First-principles data

Formula; System; Functional; Remark; new Al-Si bond length in the product [angstrom]
(2×1)-reconstructed Si0.5Ge0.5(100) surface with each dimer atom capped by a single hydrogen atom; reaction Si-H* + AlCl3 → Si-AlCl2* + HCl (ligand exchange on a hydrogen-ended surface), 1.22 nm² cell; r²SCAN+rVV10; one random arrangement of the alloy; 2.40